Simulation summary

formula, case, method, remark, standard-state Gibbs free energy change (25 °C) [kJ mol⁻¹]
"the aqueous conversion of [Co(CH2N5)(CH3N5)(OH)(H2O)3]⁺ (octahedral, singlet, ligand bound by 2 ring N, protonated at ring N) to [Co(CH2N5)2(H2O)4]⁺ (octahedral, singlet, ligand bound by 2 ring N)", "balanced by liquid water; ligand, in any protonation state: 5-aminotetrazolate", r2SCAN-D4/SMD//B3LYP-D4 with no outer waters, not checked against measurements, 29.6
"aqueous conversion of [Ge(H3SiO4)2(OH)3]⁻ (trigonal bipyramidal, singlet, ligand bound by 2 O, protonated at O ×6) to [Ge(H2SiO4)(H3SiO4)(OH)2]⁻ (tetrahedral, singlet, ligand bound by 2 O, protonated at O ×5)", "balanced by liquid water; ligand, in any protonation state: silicate", LC-ωPBE-D3(BJ)/SMD//B3LYP-D4 with no outer waters, not checked against measurements, -1.2
"aqueous conversion of [Fe(C2O4)(OH)(H2O)3]⁻ (octahedral, quintet, ligand bound by 2 carboxyl O) to [Fe(C2O4)(OH)(H2O)]⁻ (tetrahedral, quintet, ligand bound by 2 carboxyl O)", "balanced by liquid water; ligand, in any protonation state: oxalate", PBE0-D3(BJ)/SMD//B3LYP-D4 with no outer waters, not checked against measurements, 0.4
"the aqueous conversion of [Sn(H3SiO4)(OH)(H2O)2] (seesaw, singlet, ligand bound by 1 O, protonated at O ×3) to [Sn(H4SiO4)(OH)2(H2O)] (seesaw, singlet, ligand bound by 1 OH, protonated at O ×3 and coordinated O)", "balanced by liquid water; ligand, in any protonation state: silicate", PBE0-D3(BJ)/SMD//B3LYP-D4 with no outer waters, not checked against measurements, 15.0
"the aqueous conversion of [Co(CH2N5)(OH)(H2O)4]⁺ (octahedral, singlet, ligand bound by 1 ring N) to [Co(CH2N5)(OH)(H2O)3]⁺ (trigonal bipyramidal, quintet, ligand bound by 1 ring N)", "balanced by liquid water; ligand, in any protonation state: 5-aminotetrazolate", r2SCAN-D4/SMD//B3LYP-D4 with no outer waters, not checked against measurements; a structure keeps a stray imaginary mode, 42.0
"aqueous conversion of [Cd(C4H5O6)(H2O)6]⁺ (capped trigonal prismatic, singlet, ligand bound by 1 carboxyl O, protonated at alcohol O ×2 and carboxyl O) to [Cd(C4H5O6)(H2O)5]⁺ (octahedral, singlet, ligand bound by 1 carboxyl O, protonated at alcohol O ×2 and carboxyl O)", "balanced by liquid water; ligand, in any protonation state: L-tartrate", ωB97M-V/SMD//B3LYP-D4 with 12 explicit outer waters and a learned potential's vibrations, not checked against measurements; unsure by about 10 kJ/mol, 15.0
"aqueous conversion of [Sn(NH3)(OH)(H2O)2]⁺ (distorted seesaw, singlet) to [Sn(NH3)(OH)(H2O)3]⁺ (square pyramidal, singlet)", equation balanced using liquid H2O, r2SCAN-D4/SMD//B3LYP-D4 with no outer waters, not checked against measurements, 15.7
"aqueous conversion of [Ti(C2H3O2)2(OH)3]⁻ (distorted octahedral, singlet, ligand bound by 3 carboxyl O) to [TiO(C2H3O2)2(OH)(H2O)2]⁻ (octahedral, singlet, ligand bound by 2 carboxyl O)", "balanced by liquid water; ligand, in any protonation state: acetate", LC-ωPBE-D3(BJ)/SMD//B3LYP-D4 with no outer waters, not checked against measurements, 13.2
"aqueous conversion of [Ti(SO4)(H2O)5]⁺ (octahedral, doublet, ligand bound by 1 sulfuryl O) to [Ti(SO4)(H2O)4]⁺ (octahedral, doublet, ligand bound by 2 sulfuryl O)", "balanced by liquid water; ligand, in any protonation state: sulfate", PBE0-D3(BJ)/SMD//B3LYP-D4 with no outer waters, not checked against measurements, 12.7
"aqueous conversion of [Bi(C3H4N2)2(H2O)6]³⁺ (dodecahedral, singlet, ligand bound by 2 ring N, protonated at ring N ×2) to [Bi(C3H4N2)2(H2O)4]³⁺ (pentagonal pyramidal, singlet, ligand bound by 2 ring N, protonated at ring N ×2)", "balanced by liquid water; ligand, in any protonation state: imidazole", r2SCAN-D4/SMD//B3LYP-D4 with no outer waters, not checked against measurements, 2.5
"aqueous conversion of [Ni(H2PO4)3(H2O)3]⁻ (octahedral, triplet, ligand bound by 3 phosphoryl O, protonated at phosphoryl O ×6) to [Ni(H2PO4)3(H2O)2]⁻ (octahedral, triplet, ligand bound by 4 phosphoryl O, protonated at phosphoryl O ×6)", "balanced by liquid water; ligand, in any protonation state: phosphate", PBE0-D3(BJ)/SMD//B3LYP-D4 with no outer waters, not checked against measurements, 12.0
"the aqueous conversion of [Hf(C4H3O6)(H2O)5]⁺ (dodecahedral, singlet, ligand bound by 1 alcohol O and 2 carboxyl O, protonated at alcohol O) to [Hf(C4H4O6)(OH)(H2O)4]⁺ (pentagonal bipyramidal, singlet, ligand bound by 1 alcohol O and 1 carboxyl O, protonated at alcohol O and carboxyl O)", "balanced by liquid water; ligand, in any protonation state: L-tartrate", ωB97M-V/SMD//B3LYP-D4 with no outer waters, not checked against measurements, 6.1
"aqueous conversion of [La(SO4)2(H2O)7]⁻ (capped square antiprismatic, singlet, ligand bound by 2 sulfuryl O) to [La(SO4)2(H2O)6]⁻ (capped square antiprismatic, singlet, ligand bound by 3 sulfuryl O)", "balanced by liquid water; ligand, in any protonation state: sulfate", ωB97M-V/SMD//B3LYP-D4 with no outer waters, not checked against measurements, -7.0
"aqueous conversion of [Zn(CH2N5)(OH)(H2O)3] (distorted trigonal bipyramidal, singlet, ligand bound by 1 ring N) to [Zn(CH2N5)(OH)(H2O)2] (tetrahedral, singlet, ligand bound by 1 ring N)", "balanced by liquid water; ligand, in any protonation state: 5-aminotetrazolate", r2SCAN-D4/SMD//B3LYP-D4 with no outer waters, not checked against measurements, 0.3
"aqueous conversion of C4H5O5⁻ (singlet, protonated at alcohol O and carboxyl O) to C4H5O5⁻ (singlet, closed by a hydrogen bond from an acidic OH to another of its oxygens, protonated at alcohol O and carboxyl O)", "ligand, in any protonation state: L-malate", r2SCAN-D4/SMD//B3LYP-D4 with no outer waters, not checked against measurements, -19.8
"aqueous conversion of [Sn(HSO4)(H2O)4]⁺ (roughly square pyramidal, singlet, ligand bound by 1 sulfuryl O, protonated at sulfuryl O) to [Sn(HSO4)(H2O)3]⁺ (seesaw, singlet, ligand bound by 1 sulfuryl O, protonated at sulfuryl O)", "balanced by liquid water; ligand, in any protonation state: sulfate", LC-ωPBE-D3(BJ)/SMD//B3LYP-D4 with no outer waters, not checked against measurements, -12.6
"aqueous conversion of [Cu(NH3)4(H2O)]³⁺ (square pyramidal, singlet) to [Cu(NH3)4(H2O)2]³⁺ (octahedral, triplet)", equation balanced using liquid H2O, r2SCAN-D4/SMD//B3LYP-D4 with no outer waters, not checked against measurements, 11.5
"aqueous conversion of [WO2(C2HO4)(C2O4)(H2O)]⁻ (distorted octahedral, singlet, ligand bound by 3 carboxyl O, protonated at carboxyl O) to [WO2(C2HO4)(C2O4)]⁻ (octahedral, singlet, ligand bound by 4 carboxyl O, protonated at carboxyl O)", "balanced by liquid water; ligand, in any protonation state: oxalate", PBE0-D3(BJ)/SMD//B3LYP-D4 with no outer waters, not checked against measurements, -12.8
"aqueous conversion of [Zr(C5H7O2)2(H2O)4]²⁺ (square antiprismatic, singlet, ligand bound by 4 carbonyl O) to [Zr(C5H7O2)2(H2O)3]²⁺ (capped trigonal prismatic, singlet, ligand bound by 4 carbonyl O)", "balanced by liquid water; ligand, in any protonation state: acetylacetonate", r2SCAN-D4/SMD//B3LYP-D4 with no outer waters, not checked against measurements, 11.0
"aqueous conversion of [Ce(H2NSO3)(H2O)8]²⁺ (tricapped trigonal prismatic, doublet, ligand bound by 1 sulfuryl O) to [Ce(H2NSO3)(H2O)7]²⁺ (tricapped trigonal prismatic, doublet, ligand bound by 1 amide N and 1 sulfuryl O)", "balanced by liquid water; ligand, in any protonation state: sulfamate", LC-ωPBE-D3(BJ)/SMD//B3LYP-D4 with no outer waters, not checked against measurements, 2.4
"aqueous conversion of [ReO3(C6H5O2)(H2O)] (distorted octahedral, singlet, ligand bound by 1 phenolic O and 1 phenolic OH, protonated at coordinated phenolic O) to [ReO3(C6H5O2)] (trigonal bipyramidal, singlet, ligand bound by 1 phenolic O and 1 phenolic OH, protonated at coordinated phenolic O)", "balanced by liquid water; ligand, in any protonation state: catecholate", r2SCAN-D4/SMD//B3LYP-D4 with no outer waters, not checked against measurements, 1.1
"aqueous conversion of [Cd(SO4)(OH)(H2O)3]⁻ (distorted trigonal bipyramidal, singlet, ligand bound by 1 sulfuryl O) to [Cd(SO4)(OH)(H2O)2]⁻ (tetrahedral, singlet, ligand bound by 1 sulfuryl O)", "balanced by liquid water; ligand, in any protonation state: sulfate", r2SCAN-D4/SMD//B3LYP-D4 with no outer waters, not checked against measurements, 4.8
"aqueous conversion of [Mn(C6H4O2)2(H2O)]²⁻ (distorted trigonal bipyramidal, sextet, ligand bound by 4 phenolic O) to [Mn(C6H4O2)2]²⁻ (tetrahedral, sextet, ligand bound by 4 phenolic O)", "balanced by liquid water; ligand, in any protonation state: catecholate", PBE0-D3(BJ)/SMD//B3LYP-D4 with no outer waters, not checked against measurements, -7.7
"aqueous conversion of [Cd(C2H4NO2)2(H2O)2] (distorted octahedral, singlet, ligand bound by 2 amine N and 2 carboxyl O) to [Cd(C2H4NO2)2(H2O)] (trigonal bipyramidal, singlet, ligand bound by 2 amine N and 2 carboxyl O)", "balanced by liquid water; ligand, in any protonation state: glycinate", PBE0-D3(BJ)/SMD//B3LYP-D4 with no outer waters, not checked against measurements, -0.5